{"formula": "C12H11N3O4", "sg": "P21, no. 4", "xc": "r²SCAN+rVV10", "DOS effective mass md* of the conduction band [mₑ]": 4.9, "effective density of states in the conduction band at 300 K [cm⁻³]": 2.7e+20, "energy separation to the next conduction band [eV]": 0.04, "mh [mₑ]": 24, "density-of-states mass md* for holes [mₑ]": 13, "Nv at 300 K [cm⁻³]": 1.2e+21}
{"formula": "Ni2 Zn1", "sg": "C2/m, no. 12", "xc": "DFT-r2SCAN", "plasma energy [eV]": 4.82, "rms Fermi velocity ⟨v_F²⟩^(1/2) [×10⁵ m/s]": 4.19, "interconnect figure of merit ρλ [×10⁻¹⁶ Ω m²]": 10.9, "minimum plasma frequency [eV]": 4.31, "largest principal plasma frequency [eV]": 5.33, "resistivity–mean free path product along the best axis [×10⁻¹⁶ Ω m²]": 10.3}